Calculated properties

C₆H₁₀S (C2/c) was studied in r2SCAN+D4, where its rigidity modulus equals 4 GPa and its Young's modulus E equals 10 GPa.
Within DFT-r2SCAN, Hf₂TiN (Immm) is found to have a rigidity modulus of 90 GPa and a Young's modulus E of 228 GPa.